Task: estimate the PET-MAD-S 1.6 (machine-learned potential) result for the neutral point defect Y_{In} in BaYIn₂ (P4/mmm, No. 123) (32-atom simulation cell, with respect to the elemental phases).
Answer: defect formation enthalpy ΔH_f 1.57 eV

Task: estimate the MS0 result for a neutral O interstitial in CaMgLa2 (P4mm) (32-atom cell, from the pure elements) (remark: doubtful: it includes the strain energy of another functional's geometry).
Answer: defect formation enthalpy ΔH_f -5.58 eV

Task: estimate the SOGGA result for the neutral point defect V_{Te} in BaPdTe (P6₃/mmc, No. 194) (24-atom simulation cell, with respect to the elemental phases).
Answer: defect formation enthalpy ΔH_f 4.14 eV

Task: estimate the DFT (PBEsol) result for the neutral point defect V_{Nb} in Nb₂MoRu (P4/mmm, No. 123) (32-atom simulation cell, with respect to the elemental phases).
Answer: defect formation enthalpy ΔH_f 3.69 eV

Q: What does SevenNet-l3i5 (machine-learned potential) give for the neutral point defect V_{Sc} (site 2 of 3) in Sc₃InGaN₅ (R3m, No. 160) (40-atom simulation cell, with respect to the elemental phases)?
A: The defect formation enthalpy ΔH_f is 7.29 eV.

Task: estimate the MACE-MPA-0 (machine-learned potential) result for the neutral point defect V_{Al} (12-fold site) in UFe₄Al₈ (C2/m, No. 12) (26-atom simulation cell, with respect to the elemental phases).
Answer: defect formation enthalpy ΔH_f 2.18 eV

Q: What does MACE-MPA-0 (machine-learned potential) give for the neutral point defect P_{Rh} in skutterudite rhodium triphosphide (32-atom simulation cell, Rh-rich chemical potentials)?
A: The defect formation enthalpy ΔH_f is 3.53 eV.

Q: What does DFT (PBEsol) give for the neutral point defect V_{Co} (next to 12 Co) in Co₇Cu (Fm-3m, No. 225) (32-atom simulation cell, Cu-rich chemical potentials)?
A: The defect formation enthalpy ΔH_f is 2.17 eV.